First-principles data

When neutral oxygen at an interstitial site in Cu5Pd5B2 (space group F-43m) (24-atom simulation cell, with respect to the elemental phases) is calculated with DFT (r2SCAN), the E_f is 0.09 eV.
When substitutional chlorine on the gallium site in hexagonal GaTe (on 1 of 16 sublattice sites) is calculated with MACE-MPA-0 (machine-learned potential) (remark: doubtful: it includes the strain energy of another functional's geometry), the ΔE_sub is 0.54 eV.
We ran DFT (PBEsol) on substitutional germanium on the antimony site in Sb2VO5 (space group P-1) (on 1 of 8 sublattice sites) (remark: doubtful) and found that its net spin magnetization integrated over the cell is 0.139 μ_B and its maximum site-projected spin moment is 0.698 μ_B.
When Cu2LaSb2Se2O4 (space group I4/mmm) is calculated with r²SCAN+rVV10, the electronic DOS in a window of about ±0.4 eV centered on the Fermi energy is 0.263 states/eV per atom.
We ran AM05 on GaYLa2N (space group P4/mmm) and found that its electronic DOS in a window of about ±0.4 eV centered on the Fermi energy is 0.526 states/eV per atom.
When In4AuRh (space group P4/mmm) is calculated with HSEsol, the electronic DOS in a window of about ±0.2 eV centered on the Fermi energy is 0.380 states/eV per atom.
We ran TASK on GaIn7P8 (space group Fmm2) and found that its calculated widest gap in the density of states around EF is 1.828 eV and its calculated energy of the lowest unoccupied state relative to the highest occupied state is 1.828 eV.
We ran SCAN+rVV10 on a (10-11) slab of Sn3As2S6 (space group P-3) (t_film = 13.2 Å) and found that its VBM depth below vacuum is 4.93 eV.